Simulation summary

1. hexagonal Ti3SiC2 (titanium carbosilicide) (No. 194), Ti-site Ge (Ge(Ti)), lowest-energy inequivalent site: PBEsol on r²SCAN geometries (remark: not checked against measurements) dissolution energy of Ge with elemental bulk Ge and Ti as reference states 4.59 eV
2. Sb atom dissolved interstitially in amorphous Ta50N32O18, largest-void insertion with ionic relaxation, mean of the per-site values: RPBE on r²SCAN geometries (remark: not checked against measurements; a learned potential made the glass; the glass settled further at some sites) solution energy relative to bulk Sb 1.58 eV
3. trigonal W2C (tungsten hemicarbide) (No. 162), Ta in an interstitial position (Ta(i)): RPBE on r²SCAN geometries (remark: not checked against measurements; it pushes an atom of W off its site) solution energy of Ta relative to bulk Ta 5.32 eV
4. tetragonal Ti2N (dititanium nitride) (No. 136), P bound to the N vacancy, P coordination: 6 Ti, incl. E_f(V_N) vs. elemental N, P source: PH3, H2 released: PBEsol on rescaled r²SCAN geometries (remark: not checked against measurements) solution energy E_sol excluding zero-point energy 3.28 eV, ZPE-corrected solution energy (ZPE from r2SCAN) 3.13 eV
5. orthorhombic TiSi2 (titanium disilicide) (No. 70), I bound to the Ti vacancy, I coordination: 4 Ti + 10 Si, one Si shifted from Si site to Ti site, includes vacancy creation, I source: HI (H2 evolved), reference for removed Ti: pure element: r²SCAN+rVV10 on rescaled r²SCAN geometries (remark: not checked against measurements) solution energy E_sol excluding zero-point energy 6.45 eV, ZPE-corrected solution energy (ZPE from r2SCAN) 6.47 eV
6. trigonal Ni2Al3 (No. 164), S bound to the Al vacancy, most favorable of the nonequivalent Al sites, S surrounded by 5 Ni and 6 Al, counting the cost of creating the vacancy, chemical potentials of S from gaseous S2 and of Al from its elemental phase: PBEsol on rescaled r²SCAN geometries (remark: not checked against measurements) solution energy E_sol excluding zero-point energy 0.49 eV, ZPE-corrected solution energy (ZPE from r2SCAN) 0.50 eV
7. Si atom dissolved interstitially in amorphous W39Si23N38, largest-void insertion with ionic relaxation, mean of the per-site values: DFT-r2SCAN (remark: not checked against measurements; a learned potential made the glass; the glass settled further at some sites) solution energy relative to bulk Si -0.24 eV
8. Ru atom dissolved interstitially in amorphous Y2O3, q = +1 e, Fermi level in mid-gap, arithmetic mean over the global-minimum sites of the cells: DD-PBE0 on r²SCAN geometries (remark: not checked against measurements; a learned potential made the glass; the glass settled further in some cells) formation energy with μ_Ru set to the energy of an isolated Ru atom -3.18 eV
9. tetragonal WSi2 (tungsten silicide) (No. 139), Si-site Be (Be(Si)): PBEsol on r²SCAN geometries (remark: not checked against measurements; may not be converged with the cell's size) dissolution energy of Be with elemental bulk Be and Si as reference states 0.41 eV
10. cubic Nb (columbium) (No. 229), substitutional Sb atom (Sb(Nb)): RPBE on r²SCAN geometries (remark: not checked against measurements) solution energy of Sb relative to bulk Sb -0.84 eV
11. cubic NiSi2 (nickel disilicide) (No. 225), Ni-site Ru (Ru(Ni)), chemical potentials bounded by the elemental phases or spontaneous vacancy formation, competing compounds not considered: DFT-r2SCAN (remark: not checked against measurements) Ru impurity formation energy in the Ni-rich limit, referenced to bulk Ru -1.41 eV, Ru impurity formation energy in the Si-rich limit, referenced to bulk Ru -1.75 eV
12. Ta atom dissolved interstitially in amorphous TiB2, largest-void insertion with ionic relaxation, mean of the per-site values: PBEsol on r²SCAN geometries (remark: not checked against measurements; a learned potential made the glass; the glass settled further at some sites) solution energy relative to bulk Ta -1.45 eV
13. CoSi2 (Fm-3m), Hf on Si's site, rich limits set by the pure elements or spontaneous vacancies, ignoring other compounds: PBEsol on r²SCAN geometries (remark: not checked against measurements) Hf impurity formation energy in the Co-rich limit, referenced to bulk Hf -0.07 eV, Hf impurity formation energy in the Si-rich limit, referenced to bulk Hf 0.80 eV
14. cubic TaC (tantalum(IV) carbide) (No. 225), Ta-site Bi (Bi(Ta)): optB86b-vdW on r²SCAN geometries (remark: not checked against measurements) dissolution energy of Bi with elemental bulk Bi and Ta as reference states 7.74 eV
15. cubic TiC (titanium(IV) carbide) (No. 225), Be in an interstitial position (Be(i)): PBEsol on r²SCAN geometries (remark: not checked against measurements) solution energy of Be relative to bulk Be 2.35 eV
16. cubic OsAl (No. 221), Al-site Sb (Sb(Al)): DFT-r2SCAN (remark: not checked against measurements) dissolution energy of Sb with elemental bulk Sb and Al as reference states 1.88 eV